DFT results

Crystal  Case  Functional  Remark  Log10 of an upper bound on the rate constant in s⁻¹ (300 °C, in 100 Pa of N2)
gas-phase reaction Al(MeCp)(CH3)2 → AlH(CH3)2 + cyclo[C(CH2)CHCHCHCH]  -  transition-state theory on PBE0-D3(BJ) with Lindemann falloff  the same calculation in ωB97M-V missed its lab check on main-group rates; the saddle lies below the separated products; a bond opens before this saddle, over an unknown barrier  -3.9
gas-phase reaction Al(acac)I2 → Al(CH3C(O)CHC(CH2)O)I2 + H  acac: acetylacetonate  a collision-limit estimate on PBE0-D3(BJ) with Lindemann falloff  not checked against measurements  -17.5
gas-phase reaction Al(acac)Cl2 → Al(acac)Cl + Cl  acac: acetylacetonate  a collision-limit estimate on r²SCAN-D4//PBE0-D3(BJ) with Lindemann falloff  not checked against measurements  -30.0
gas-phase reaction TaBr4 → TaBr3 + Br  -  a collision-limit estimate on PBE0-D3(BJ) with Lindemann falloff  not checked against measurements; a ground state's spin is unsure  -16.9